Computed values

polar orthorhombic ZrO2 (space group 29) with a cation-site Si fraction of 6.25% ((001) film, biaxial strain ε = -2%, one Zr30Si2O64 quasirandom cell, lowest-lying unconstrained +P to −P path found, 32 f.u.) was studied in r2SCAN+rVV10 (remark: not checked against measurements; the path passes a structure below both polar states), where its energy barrier for polarization reversal equals 1.5 meV per formula unit.